When the band of the O-H stretch of weakly hydrogen-bonded OH bonded to Si (the higher in wavenumber of 2 such; 2 modes per cell) at the reacting site before the step O-H* + SiMe2(NMe2)2 → O-SiMe(NMe2)2* + CH4 on α-cristobalite SiO₂(101) surface with 4.9 single silanol groups per nm² (supercell cross-section 1.6 nm²) is calculated with r2SCAN+rVV10 (remark: such values missed their lab check in r2SCAN+rVV10), the intensity-weighted average harmonic wavenumber is 3773 cm^-1 and the ν̃_harm with H replaced by ²H is 2748 cm^-1.

We ran r²SCAN on a carbon-on-oxygen substitution adjacent to a nitrogen-on-oxygen substitution in polar orthorhombic HfO₂ (Pca2₁) (charge +3, at a 3-fold site of O, C1 symmetry, local vibrational mode: the highest of 2, shared by the defect's C and N) (remark: its lab check passed, but had no case like this; the structure may be metastable in r2SCAN) and found that its mode frequency (harmonic) is 1563 cm^-1, its harmonic vibrational frequency with the defect's ¹⁴N replaced by ¹⁵N is 1540 cm^-1 and its vibrational frequency in the harmonic approximation with the defect's C labelled as ¹³C rather than ¹²C is 1529 cm^-1.

We ran rev-vdW-DF2 on the band of the wag of NH2 bonded to Hf and Si (the lower in wavenumber of 2 such; one mode per cell) at the reacting site before the step N-HfCl(NH2)2* + NH3 → N-Hf(NH2)3* + HCl (earlier: HfCl4 binds at N-H and loses Cl as HCl, then NH3 replaces the grafted group's Cl with NH2, releasing HCl (twice)) on β-Si₃N₄(0001) functionalized with NH₂ at 6.0/nm² and NH at 6.0/nm² (supercell cross-section 1.5 nm²) (remark: such values missed their lab check in r2SCAN+rVV10) and found that its harmonic normal-mode frequency is 826 cm^-1.

When a lithium-on-gallium substitution adjacent to a scandium-on-gallium substitution in GaN (charge -2, Cs symmetry, local vibrational mode: the 3rd highest of 9, mostly of atoms other than the defect's Li) is calculated with r²SCAN (remark: may lie within the host's longitudinal optical band), the mode frequency (harmonic) is 756 cm^-1.